[r2SCAN+D3(BJ)-ATM] monoclinic Si2SO3 (space group C2): mean high-frequency relative permittivity = 2.773, mean long-wavelength refractive index = 1.665
[r²SCAN] tetragonal Sn4CdTe5 (space group I4): ΔHf = -0.29 eV atom⁻¹
[GGA-PBEsol] wolframite-type MgMoO4 (space group P2/c): ΔHf = -2.34 eV atom⁻¹; vs lab value: MgMoO4 (C2/m): formation enthalpy -1401.2 kJ/mol (298 K)
[MACE-MPA-0 (machine-learned potential)] cubic Zn3Hf (space group Pm-3m): volume per atom = 16.5 A^3/atom
[r2SCAN+D4] monoclinic Ag2CuC3N3Se2S (space group Cm): directional harmonic mean hole mass ⟨1/mh*⟩⁻¹ = 0.670 m0
[WC] TiNbPt6 (space group P4/mmm): ΔHf = -0.70 eV atom⁻¹
[HSE12s] orthorhombic Mo2B3 (space group Imm2): DOS near EF (about ±0.2 eV) = 0.268 states/eV per atom
[r²SCAN] cubic AlZnMg6 (space group Pm-3) (remark: doubtful): DOS near EF (about ±0.2 eV) = 0.301 states/eV per atom
[PET-OMat-S (machine-learned potential)] tetragonal Cu2SrO2 (space group I41/amd), +2% uniaxial strain along [001]: volume per atom = 15.0 A^3/atom
[LDA] trigonal Zn2Pt3Sb (space group P-3m1), on the lattice of Rh3Zn2Sb: DOS near EF (about ±0.2 eV) = 0.340 states/eV per atom
[SCAN+rVV10] trigonal PbAgCsF6 (space group P312), on the lattice of CsNaPbF6: theoretical band gap Eg = 1.33 eV
[r²SCAN] RuPdZn2 (space group P4/mmm): volume per atom = 13.6 A^3/atom